Calculated properties

compound & functional & remark & ideal work of separation (W$_{sep}$) [J m-2] \\
\hline
PtSn$_{2}$(110) [Fm$\bar{3}$m]/Si$_{3}$N$_{4}$(10$\bar{1}$0) [P31c] interface & r2SCAN+rVV10 & this method failed a lab check: work of separation & 1.63 \\